DFT results

Sr4SbS2 (space group Cmcm) / r²SCAN+rVV10 shifted to the HSE06 gap / long-wavelength index of refraction: 2.74 / ε∞: 7.50 / index of refraction at 589 nm: 2.52 / long-wavelength refractive-index anisotropy: 0.198 / refractive-index anisotropy at 589 nm: 0.299 / energy at which direct absorption first reaches 1 per micrometre: 0.88 eV
NiPd(BO3)2 (space group R-3) / r²SCAN+U shifted to the HSE06 gap / long-wavelength index of refraction: 2.41 / ε∞: 5.79 / index of refraction at 589 nm: 2.61 / long-wavelength refractive-index anisotropy: 0.240 / refractive-index anisotropy at 589 nm: 0.304 / Abbe number: 7.8
C16H11NO (space group P-1) / r²SCAN+rVV10 shifted to the HSE06 gap / long-wavelength index of refraction: 2.07 / ε∞: 4.29 / index of refraction at 589 nm: 2.32 / long-wavelength refractive-index anisotropy: 1.274 / refractive-index anisotropy at 589 nm: 1.746 / energy at which direct absorption first reaches 1 per micrometre: 2.94 eV
C2H4N8O6 (space group P-1) / r²SCAN+rVV10 shifted to the HSE06 gap / long-wavelength index of refraction: 1.73 / ε∞: 2.99 / index of refraction at 589 nm: 1.77 / long-wavelength refractive-index anisotropy: 0.169 / refractive-index anisotropy at 589 nm: 0.184 / Abbe number: 27
LaRhTiO6 (space group C2) / r²SCAN shifted to the HSE06 gap / long-wavelength index of refraction: 2.53 / ε∞: 6.40 / index of refraction at 589 nm: 2.26 / long-wavelength refractive-index anisotropy: 0.303 / refractive-index anisotropy at 589 nm: 0.334 / energy at which direct absorption first reaches 1 per micrometre: 1.76 eV
Ag3In2(AsO4)3 (space group C2/c) / r²SCAN shifted to the HSE06 gap / long-wavelength index of refraction: 1.91 / ε∞: 3.64 / index of refraction at 589 nm: 1.97 / long-wavelength refractive-index anisotropy: 0.041 / refractive-index anisotropy at 589 nm: 0.054 / energy at which direct absorption first reaches 1 per micrometre: 2.70 eV
NaBr·2H2O (space group P21/c) / r²SCAN+rVV10 shifted to the HSE06 gap / long-wavelength index of refraction: 1.56 / ε∞: 2.42 / index of refraction at 589 nm: 1.57 / long-wavelength refractive-index anisotropy: 0.008 / refractive-index anisotropy at 589 nm: 0.010 / Abbe number: 44; vs expt.: refractive index = 1.5128 (at 589 nm, least principal value)
potassium sodium dysprosium fluoride (K2NaDyF6) (space group I4/m) / r²SCAN shifted to the HSE06 gap / long-wavelength index of refraction: 1.41 / ε∞: 1.99 / index of refraction at 589 nm: 1.42 / long-wavelength refractive-index anisotropy: 0.004 / refractive-index anisotropy at 589 nm: 0.004 / Abbe number: 99
barium zinc oxide (Ba2ZnO3) (space group C2/c) / r²SCAN shifted to the HSE06 gap / long-wavelength index of refraction: 1.92 / ε∞: 3.70 / index of refraction at 589 nm: 1.96 / long-wavelength refractive-index anisotropy: 0.019 / refractive-index anisotropy at 589 nm: 0.021 / Abbe number: 32
Sn2VI6 (space group C2/m) / r²SCAN+U+rVV10 shifted to the HSE06 gap / long-wavelength index of refraction: 2.49 / ε∞: 6.22 / index of refraction at 589 nm: 2.74 / long-wavelength refractive-index anisotropy: 0.100 / refractive-index anisotropy at 589 nm: 0.135 / energy at which direct absorption first reaches 1 per micrometre: 2.65 eV
Rb8HBr3Cl4 (space group R-3m) / r²SCAN+rVV10 shifted to the HSE06 gap / long-wavelength index of refraction: 1.58 / ε∞: 2.49 / index of refraction at 589 nm: 1.60 / long-wavelength refractive-index anisotropy: 0.000 / refractive-index anisotropy at 589 nm: 0.000 / Abbe number: 35
KEuGe2O6 (space group C2/c) / r²SCAN shifted to the HSE06 gap / long-wavelength index of refraction: 1.71 / ε∞: 2.92 / index of refraction at 589 nm: 1.74 / long-wavelength refractive-index anisotropy: 0.032 / refractive-index anisotropy at 589 nm: 0.037 / Abbe number: 24
FrSm(SeO4)2 (space group P-3) / r²SCAN shifted to the HSE06 gap / long-wavelength index of refraction: 1.62 / ε∞: 2.61 / index of refraction at 589 nm: 1.63 / long-wavelength refractive-index anisotropy: 0.022 / refractive-index anisotropy at 589 nm: 0.023 / Abbe number: 54
Na5YMo4O16 (space group I41/a) / r²SCAN shifted to the HSE06 gap / long-wavelength index of refraction: 1.90 / ε∞: 3.61 / index of refraction at 589 nm: 1.94 / long-wavelength refractive-index anisotropy: 0.003 / refractive-index anisotropy at 589 nm: 0.004 / Abbe number: 30
cerium manganese oxide (Ce2MnO4) (space group Fd-3m) / r²SCAN+U shifted to the HSE06 gap / long-wavelength index of refraction: 2.01 / ε∞: 4.04 / index of refraction at 589 nm: 2.14 / energy at which direct absorption first reaches 1 per micrometre: 1.94 eV / computed excess of the optical onset over the energy gap: 0.05 eV / energy at which direct absorption first reaches 10 per micrometre: 5.15 eV
Cs3IrH6 (space group Fm-3m) / r²SCAN shifted to the HSE06 gap with spin–orbit coupling / long-wavelength index of refraction: 1.88 / ε∞: 3.54 / index of refraction at 589 nm: 1.93 / Abbe number: 25 / energy at which direct absorption first reaches 1 per micrometre: 4.21 eV / computed excess of the optical onset over the energy gap: 0.40 eV